Calculated properties

At the r2SCAN+rVV10 level, Pb on the Al site in LiCd2AlSe4 (space group I-4) (1 in 5) shows a calculated largest gap near E_F of 0.977 eV and a calculated gap between the highest occupied and lowest unoccupied levels of 0.181 eV. At the PBEsol level, Mg2SnSiN4 (space group P222_1) shows a calculated largest gap near E_F of 1.961 eV and a calculated gap between the highest occupied and lowest unoccupied levels of 1.961 eV. At the r2SCAN-L level, a 2D slab of LiInI4O12 shows a calculated largest gap near E_F of 3.428 eV and a calculated gap between the highest occupied and lowest unoccupied levels of 3.428 eV. At the HSE06 level, N on the O site in BaH4O2Br2 (space group C2/c) (1 in 16) shows a calculated largest gap near E_F of 2.888 eV, a calculated gap between the highest occupied and lowest unoccupied levels of 2.888 eV and a cell spin magnetic moment of 1 μB. At the DD-RSH-CAM level, a neutral S monovacancy (site 1 of 2) in K2PdS2 (space group Cmc2_1) (30-atom cell) shows a calculated largest gap near E_F of 1.667 eV and a calculated gap between the highest occupied and lowest unoccupied levels of 1.667 eV. At the HSE06+D3(BJ) level, Cu substituting for Se (site 1 of 2) in beta-SeO2 (space group Pmc21) (1 in 16) (remark: doubtful: the cell's symmetry or starting geometry may have kept it from a lower structure) shows a calculated largest gap near E_F of 2.054 eV, a calculated gap between the highest occupied and lowest unoccupied levels of 2.054 eV, a cell spin magnetic moment of 3 μB and a maximum local spin moment of 1.089 μB. According to r2SCANh, Pb on the Ga site in K2LiGaAs2 (space group Cmce) (1 in 4) (remark: doubtful) has a calculated largest gap near E_F of 0.458 eV and a calculated gap between the highest occupied and lowest unoccupied levels of 0.458 eV. According to HISS, Ba2ZnO2Cl2 (space group C2/m) has a calculated largest gap near E_F of 6.304 eV and a calculated gap between the highest occupied and lowest unoccupied levels of 6.304 eV. At the LC-ωPBE level, neutral Li in an interstitial position in ZrTiGe4O12 (space group C2) (36-atom cell) (remark: doubtful) shows a calculated largest gap near E_F of 7.737 eV. According to sX-LDA, a 2D slab of scandium bromide has a calculated largest gap near E_F of 4.322 eV and a calculated gap between the highest occupied and lowest unoccupied levels of 4.322 eV. According to HSE06, N on the O site (site 4 of 8) in Hf3TiO8 (space group Pm) (1 in 32) has a calculated largest gap near E_F of 2.378 eV, a calculated gap between the highest occupied and lowest unoccupied levels of 2.378 eV, a cell spin magnetic moment of 1 μB and a maximum local spin moment of 0.705 μB. At the r²SCAN level, Si substituting for Sb (next to 2 Al and 2 In) in InGaAl3Sb5 (space group P1) (1 in 15) shows a calculated largest gap near E_F of 1.005 eV and a calculated gap between the highest occupied and lowest unoccupied levels of 0.000 eV. At the r²SCAN level, a neutral O monovacancy in BaRuSbO6 (space group P312) (27-atom cell) shows a calculated largest gap near E_F of 0.296 eV and a calculated gap between the highest occupied and lowest unoccupied levels of 0.093 eV. According to DSH, Ce on the La site in LaIrH6 (space group R-3m) (1 in 4) (remark: doubtful) has a calculated largest gap near E_F of 3.590 eV, a cell spin magnetic moment of 1 μB and a maximum local spin moment of 0.983 μB. At the r2SCAN0 level, a neutral N vacancy (site 3 of 4) in Sn3Si3N8 (space group C2) (28-atom cell) (remark: doubtful) shows a calculated largest gap near E_F of 1.982 eV. Experimentally, SrSnO3 (Pnma) has a band gap of 4.0 eV (approximate value). According to LDA, strontium stannate (space group P2_1/m) has a calculated largest gap near E_F of 2.261 eV and a calculated gap between the highest occupied and lowest unoccupied levels of 2.261 eV.